PBEsol ΔSCF on HSE06 geometries predicts that a Si atom (bonded to 2 O at 1.60 to 1.75 Å and 2 N at 1.67 Å; 1.6 Å from the defect's centre; 1.0 Å into the amorphous Si4O5N2 from the interface) at an N vacancy (charge +1; 0.4 Å into the amorphous Si4O5N2 from the interface) in a stack of Si4O5N2/Si(001) (remark: atoms' shifts narrowly missed their lab check; one small model of the interface; atoms move off their sites; the frozen core made Si's shifts 12% too large in test molecules; includes this model's interface dipole) has a ΔE_B(Si 2p) referenced to the mean E_B inside the Si without the defect of 3.43 eV, an initial-state part of ΔE_B(Si 2p) w.r.t. the mean E_B of interior sites in the Si with the defect absent of 2.01 eV and a screening contribution to the Si 2p binding-energy shift with respect to the average inside the silicon without the defect of 1.42 eV.

HISS predicts that Pt on Ge's site in rutile GeO2 [P42/mnm] (net spin 1 μB at charge +1 and 0 μB at charge 0) (remark: such values missed their lab check) has a classical (Franck-Condon) emission energy for radiative electron capture at charge +1 of 3.47 eV and an E_abs for hole photoemission to the valence band from q = +1 (vertical) of 1.57 eV.

r2SCAN+rVV10 gives 1H-MoSe2 monolayer (free-standing) with one upper-face Se replaced by O, plus one Ar atom (at the penetration transition state) (remark: bonds of the sheet break open; new bonds form within the sheet) a z coordinate above the sheet's mid-plane of -0.90 Å, a lateral dist. to defect center of 1.30 Å, a Bader effective charge of Ar of -0.06 e, a shortest distance between the guest Ar and the Mo atoms of the sheet of 2.44 Å, a pore expansion ⟨Δr_∥⟩ (mean in-plane displacement of the nearest atoms, positive away from the guest) of 1.67 Å and a max. atomic displacement (sheet) of 1.68 Å.

r2SCAN+rVV10 predicts that wz-ZnO with Ce and compensating vacancies on 2.08% and 2.08% of the cation lattice sites, respectively (fully relaxed, single Zn46CeO48 SQS) (remark: not checked against measurements) has an a-axis lattice parameter of 3.219 Å and a lattice parameter c of 5.220 Å.

r2SCAN+rVV10 predicts that SiH2(NHtBu)2 adsorbed on bare Ti(0001) (coverage 0.64 × 10¹⁴ cm⁻², molecular state) (remark: this method missed its lab check; the slab's magnetism is unchecked; the slab's magnetism is probably much exaggerated; at best metastable, as a reacted form is lower in r2SCAN+rVV10) has a ΔE_ads (negative means binding) of -2.85 eV.

HSE06 ΔSCF on r2SCAN geometries gives an O atom (neighbours Ga at 1.92 Å (which has 5 O), Ga at 2.05 Å (4 O), In at 2.19 Å (6 O), In at 2.21 Å (4 O); 2.43 Å from the defect) at an O vacancy holding one H (charge +1; as H on metal; the missing O was bonded to 1 In and 2 Ga; nearest metals Ga at 1.6 Å, In at 2.1 Å, Ga at 2.1 Å, In at 3.5 Å and Ga at 3.7 Å) in a-In-Ga-O (cation ratio In:Ga = 1:1) (remark: not checked against measurements; a learned potential made the glass; without the cell's charged background, about 0.2 eV higher per unit of positive charge) an O 1s core-level shift (CLS) from the mean O binding energy in the pristine film of 0.41 eV.

BEEF-vdW on rev-vdW-DF2 geometries gives an ordered monolayer of the phosphonic acid C18H39O3P (R-PO(OH)2 → RPO3H* + ½ H2, R = octadecyl) on unmodified copper (110) (remark: not checked against measurements; a thicker slab binds a little more weakly; a small difference, which magnifies errors) a differential reaction energy per molecule from 3.19 to 3.72 molecules/nm² (negative = favorable) of -2.4 eV and a differential reaction energy per molecule from 3.72 to 4.46 molecules/nm² (negative = favorable) of -2.1 eV.

RPBE//r2SCAN+rVV10 gives the ligand transfer F* + Hhfac → hfac* + HF, which hands hfac to the added Zn atom (originally bonded to 5 F) on ZnF2(110) with one added ZnF2 unit (1.65 nm² cell) (remark: not checked against measurements) a lowest bound-state energy found, referenced to the separated reactants of -0.53 eV and an energy of the separated products relative to the most strongly bound state found of 0.53 eV.

DFT-HSE06 gives an O vacancy with added N near the Al2O3/4H-SiC(0001) interface (0.8 Å into a-Al2O3 from interface 1 (a-Al2O3 on Si-face (0001) 4H-SiC)) (remark: one site in one model; a lower structure may be missing; not checked against measurements) a binding energy relative to an isolated N atom (positive if bound) with the Fermi level at the 4H-SiC valence band maximum of 3.44 eV.

r2SCAN ΔSCF on r2SCAN+rVV10 geometries predicts that a Cl atom (bonded to Si of the surface) of reacted SiH2Cl2 (split into ClH2Si (on Ge) and Cl (on Si)) on pristine Si0.5Ge0.5(100) with buckled dimers in a p(2×2) arrangement (areal coverage of 0.82 per square nanometer) (remark: not checked against measurements; one random arrangement of the alloy; other products may be lower) has a Cl 2p3/2 binding energy minus that of Cl bonded to Si in gaseous SiH2Cl2 of -2.52 eV, an initial-state term of ΔE_B(Cl 2p3/2) relative to Cl attached to Si in SiH2Cl2 gas of -0.17 eV and a final-state component ΔE_final of the Cl 2p3/2 shift from Cl bonded to Si in SiH2Cl2 gas of -2.35 eV.

CCSD(T)//ωB97X-D3(BJ) gives the ligand redistribution HfH(CH3O)3(g) + SiH4(g) → HfH2(CH3O)2(g) + SiH3OCH3(g) (remark: not checked against measurements) an enthalpy change from reactants to products at 298 K of 105.7 kJ mol⁻¹.

harmonic transition-state theory on rev-vdW-DF2 gives the reaction AlH(CH3)2* → Al(CH3)2* + H* on Al/Ir-terminated IrAl(110) precovered with 9.8 F per nm² (1.02 nm² cell) (remark: this method missed its lab check on clean surfaces' barriers; the layer has a lower arrangement that the search missed; the saddle has no imaginary mode on a rigid slab; the surface itself rearranges; the layer rearranges into a higher form than its reference, and a lower one may exist; the search may have missed a lower arrangement of the layer; may include a further rebuilding of the surface) a log10(s_r) at 300 °C, with s_r the reactive sticking coefficient without blocking by the layer of 0.0.

r2SCAN+rVV10 gives the band of the Si-O stretch of OH bonded to Si (the higher in wavenumber of 2 such; one mode per cell) at the reacting site before the step Hf-O-H* + SiMe3(NMe2) → Hf-O-SiMe3* + HNMe2 (earlier: HfCl4 binds at O-H and loses Cl as HCl, then H2O replaces the grafted group's Cl with OH, releasing HCl (three times)) on α-cristobalite SiO2(101) with a single-silanol density of 4.9 nm⁻² (simulation cell of 1.6 nm²) (remark: not checked against measurements) an infrared intensity I_⊥ (per cell, field perpendicular to the surface plane) of 77 km/mol.

DD-RSH-CAM predicts that Ce incorporated on the Al sublattice (Ce_Al) in ordered In0.5Al0.5P [P-4m2, No. 115] (remark: not checked against measurements) has a stable dopant charge state q (the only one) of 0.00 e.

B2GP-PLYP-D3(BJ)//ωB97X-D3(BJ) gives gaseous BMe2(Me-amd) (name: (N,N'-dimethylacetamidinato)dimethylborane) (remark: not checked against measurements; the ion is at best metastable; a dipole-bound anion wouldn't show in this basis) an AEA of -0.77 eV.

RPBE//r2SCAN+rVV10 gives the reaction O-H* + SnMe(NMe2)3 → O-SnMe(NMe2)2* + HNMe2 (first ligand exchange) on hydroxylated bixbyite In2O3(111) with 3.4×10¹⁴ cm⁻² bridging OH groups (surface supercell of 1.78 nm²) (remark: r2SCAN+rVV10 missed its lab check on barriers; a barrierless path may exist; the path ends above the lowest product, and the step's own rise may be far lower; the saddle may be that of another motion) an overall energy barrier including desorption (largest rise from any state to a later one) of 1.35 eV.